First-principles data

With HSE06, we obtain for CaY4Si3O13 [P63] a calculated VBM–CBM gap of 6.44 eV. Calculations on La6GeSi2 [Immm] with r2SCAN yield a calculated VBM–CBM gap of 0.00 eV. With r2SCAN, we obtain for KTaTeO6 [P-31c] an electron DOS effective mass of 2.3 mₑ, a 300 K effective density of conduction-band states NC of 8.8e+19 cm⁻³, an energy difference between the first and second conduction bands of 0.00 eV, an effective mass of holes of 8.2 mₑ, a mdh* of 11 mₑ and a NV (300 K) of 9.6e+20 cm⁻³. Calculations on Rh5ZnAl4 [P4/mmm] with r2SCAN yield a L* of 75, a CIELAB a* (+ red, − green) of 1, a CIELAB b* (+ yellow, − blue) of 1 and a CIELAB chroma of 2.